Simulation summary

MS-PBEl predicts that Pt2Mo (Immm) (ε_biax = +1% in the (010) plane) has a density of states within about 0.2 eV of the Fermi level of 0.584 states/eV per atom, a mean Fermi velocity of 5.511 10⁵ m/s, an energy relative to the unstrained cell of 4.172 meV/atom and a mean in-plane stress, positive in tension of 4.373 GPa.
PBEsol predicts that K2NiCoH6 (P-3m1) has a density of states within about 0.2 eV of the Fermi level of 0.329 states/eV per atom, a spin polarisation near the Fermi level of -17.38 %, a shear modulus (Hill average) of 17.69 GPa, a Young's modulus (Hill average) of 45.02 GPa, an elastic constant C11 of 45.54 GPa and an elastic constant C12 of 17.02 GPa.
WC predicts that Cu5AgP (P4/mmm) has a density of states within about 0.2 eV of the Fermi level of 0.337 states/eV per atom.
r²SCAN predicts that InB2N2Sb (P3m1) has a density of states within about 0.2 eV of the Fermi level of 0.141 states/eV per atom.
r²SCAN predicts that Pd6MnZn (P4/mmm) has a density of states within about 0.2 eV of the Fermi level of 0.919 states/eV per atom, a spin polarisation near the Fermi level of -17.48 % and a largest spin moment on one atom of 4.129 μB.
r²SCAN gives NbCr4Mo2 (R-3m) (on the lattice of VCr4Mo2) a density of states within about 0.2 eV of the Fermi level of 0.579 states/eV per atom.
HSE06 gives CuY3O (P4/mbm) a density of states within about 0.2 eV of the Fermi level of 0.611 states/eV per atom.
LDA predicts that ordered NiIr2Ga0.5Al0.5 (P4/mmm) has a density of states within about 0.2 eV of the Fermi level of 1.288 states/eV per atom, a largest spin moment on one atom of 0.000 μB and a spin polarisation near the Fermi level of -2.25 %.